Calculated properties

r2SCAN gives BaSrCu2O4 [Amm2, No. 38] a rms displacement along one axis at 298 K (Ba) of 0.081 Å, a rms displacement along one axis at 298 K (Sr) of 0.091 Å, a rms displacement along one axis at 298 K (Cu) of 0.082 Å and a rms displacement along one axis at 298 K (O) of 0.100 Å.
r2SCAN + SOC predicts that holes in the valence band of yavapaiite-type SrGe(PO4)2 [C2/m, No. 12] has a Seebeck coefficient at 300 K (doping 1e+18 per cm³) of 670 μV/K, a Seebeck coefficient at 300 K (doping 1e+19 per cm³) of 473 μV/K, a Seebeck coefficient at 300 K (doping 1e+20 per cm³) of 279 μV/K and a Seebeck coefficient at 300 K (doping 1e+21 per cm³) of 105 μV/K.
r2SCAN + SOC predicts that holes in the valence band of InGa2AlS6 [C2/c, No. 15] has a Seebeck coefficient at 600 K (doping 1e+18 per cm³) of 735 μV/K, a Seebeck coefficient at 600 K (doping 1e+19 per cm³) of 537 μV/K, a Seebeck coefficient at 600 K (doping 1e+20 per cm³) of 339 μV/K and a Seebeck coefficient at 600 K (doping 1e+21 per cm³) of 140 μV/K.
HSE06 + SOC predicts that Ga3AsSe3 [Cm, No. 8] has a undoped Seebeck coefficient (best conducting, 900 K) of -234 μV/K, a undoped Seebeck coefficient (second, 900 K) of -745 μV/K and a undoped Seebeck coefficient (third, 900 K) of -686 μV/K.
r2SCAN+rVV10 gives TlLaSnBr6 [P-31c] an energy above hull of 81 meV/atom, a cohesive energy of 3.55 eV/atom, a density of 4.56 g/cm³ and a formation energy with spin-orbit coupling of -1.422 eV/atom.
r2SCAN predicts that SrSnSi3O9 [P-6c2, No. 188] (remark: signs depend on the cell's orientation) has a Pockels coefficient (r22) of -0.85 pm/V.
r2SCAN+rVV10 and r2SCAN gives C12H24Br2CaN6O7 [C2, No. 5] a largest longitudinal e of 0.15 C/m², a largest clamped film e31f of 0.23 C/m² and a largest harvesting figure of 1.1 GPa.
r2SCAN predicts that Ba3PdAl10O20 [C2/m] has a theoretical least direct gap of 2.57 eV.